According to DFT (LDA), a sheet of ZrTiTe4 (space group P2/m) (1 layer) (remark: doubtful) has an average DOS within approximately ±0.2 eV of the Fermi level of 0.355 states/eV per atom.

According to DFT (PBE), a film, in (001) orientation, of Mg2Zn (approx. thickness 14 Å, In instead of the outermost Mg) (remark: doubtful) has an average DOS within approximately ±0.2 eV of the Fermi level of 0.385 states/eV per atom.

According to DFT (PBEsol), the (100) surface of CeAuSb2 (space group P4/nmm) (8.8 Å film) (remark: doubtful) has an average DOS within approximately ±0.2 eV of the Fermi level of 1.518 states/eV per atom and a spin polarization P close to the Fermi level of 51.12 %.

At the optB86b-vdW level, PtNiGe2 (space group Pmn21) shows an average DOS within approximately ±0.2 eV of the Fermi level of 0.300 states/eV per atom.

At the DFT (r2SCAN) level, W2CSi (space group P-6m2) shows an average DOS within approximately ±0.2 eV of the Fermi level of 0.290 states/eV per atom, a mean Fermi velocity ⟨vF⟩ of 5.147 10⁵ m/s, a VRH shear modulus G of 180.6 GPa, an E_VRH of 450.8 GPa, an elastic stiffness c11 of 462.2 GPa and an elastic stiffness c12 of 179.9 GPa.

According to DFT (r2SCAN), the tetragonal Zr2CN (110) surface (space group P4/mmm) (6.9-Å-thick slab) has an average DOS within approximately ±0.2 eV of the Fermi level of 0.247 states/eV per atom.

At the DFT (PBE) level, the orthorhombic TiIrSi2 (010) surface (space group Pmc21) (14.0-Å-thick slab) shows an average DOS within approximately ±0.2 eV of the Fermi level of 0.641 states/eV per atom.

According to DFT (PBEsol), the rhombohedral CoCuSi4 (11-20) surface (space group R-3m) (5.8-Å-thick slab) has an average DOS within approximately ±0.2 eV of the Fermi level of 0.535 states/eV per atom.

At the DFT (r2SCAN) level, the (010) surface of Na2CuO2 (space group Immm) (6.8 Å film) shows an average DOS within approximately ±0.2 eV of the Fermi level of 0.141 states/eV per atom, a spin polarization P close to the Fermi level of 99.39 % and a largest atomic spin magnetic moment of 0.584 μ_B.

According to PBE+D3, orthorhombic Si2CGe (space group Pmn21) has an average DOS within approximately ±0.2 eV of the Fermi level of 0.173 states/eV per atom.

According to DFT (PBE), a sheet of 3R-TaS2 (space group R3m) (3 layers) has an average DOS within approximately ±0.2 eV of the Fermi level of 0.730 states/eV per atom.

According to DFT (PBE), the orthorhombic iron ditelluride (010) surface (9.4-Å-thick slab) (remark: doubtful) has an average DOS within approximately ±0.2 eV of the Fermi level of 0.907 states/eV per atom.

At the DFT (PBE) level, tetragonal CrTiCN (space group P4/mmm) (remark: not the ground state) shows an average DOS within approximately ±0.2 eV of the Fermi level of 0.535 states/eV per atom, a mean Fermi velocity ⟨vF⟩ of 3.333 10⁵ m/s, a spin polarization P close to the Fermi level of 51.94 % and a largest atomic spin magnetic moment of 2.195 μ_B.

According to DFT (PBEsol), the orthorhombic HfTiN (010) surface (space group Cmmm) (3.7-Å-thick slab) has an average DOS within approximately ±0.2 eV of the Fermi level of 0.971 states/eV per atom.

At the DFT (r2SCAN) level, a film, in (100) orientation, of vanadium dioxide (approx. thickness 9 Å, S instead of the outermost O) shows an average DOS within approximately ±0.2 eV of the Fermi level of 0.277 states/eV per atom, a spin polarization P close to the Fermi level of 81.81 % and a largest atomic spin magnetic moment of 1.170 μ_B.

At the DFT (PBE) level, the (111) surface of L12 Ag3Au (space group Pm-3m) (7.0 Å film) (remark: doubtful) shows an average DOS within approximately ±0.2 eV of the Fermi level of 0.469 states/eV per atom.

At the PW91 level, the (001) surface of CdSe (space group Fm-3m) (17.2 Å film) (remark: doubtful) shows an average DOS within approximately ±0.2 eV of the Fermi level of 0.199 states/eV per atom.

At the DFT (PBEsol) level, the monoclinic NbVC (010) surface (space group P21/m) (7.5-Å-thick slab) shows an average DOS within approximately ±0.2 eV of the Fermi level of 0.800 states/eV per atom.

According to DFT (LDA), the (10-10) surface of NbSiC2 (space group P63mc) (5.5 Å film) has an average DOS within approximately ±0.2 eV of the Fermi level of 0.471 states/eV per atom.

At the DFT (LDA) level, the monoclinic ordered TiSi0.5Ge1.5 (100) surface (space group C2) (6.5-Å-thick slab) shows an average DOS within approximately ±0.2 eV of the Fermi level of 0.637 states/eV per atom.

According to DFT (PBE), the (11-20) surface of Sn3CGe2 (space group P3m1) (6.2 Å film) (remark: doubtful) has an average DOS within approximately ±0.2 eV of the Fermi level of 0.290 states/eV per atom.

According to PW91, a film, in (11-20) orientation, of nickel arsenide (film thickness ~7 Å) has an average DOS within approximately ±0.2 eV of the Fermi level of 0.642 states/eV per atom.

At the DFT (PBEsol) level, tetragonal Fe2CoAl (space group P4/mmm) shows an average DOS within approximately ±0.2 eV of the Fermi level of 0.929 states/eV per atom, a mean Fermi velocity ⟨vF⟩ of 2.441 10⁵ m/s, a spin polarization P close to the Fermi level of -58.58 %, a VRH shear modulus G of 61.85 GPa, an E_VRH of 166.7 GPa and an elastic stiffness c11 of 264.8 GPa.

At the DFT (PBE) level, a film, in (0001) orientation, of scandia (approx. thickness 7 Å, S instead of the outermost O) shows an average DOS within approximately ±0.2 eV of the Fermi level of 0.220 states/eV per atom.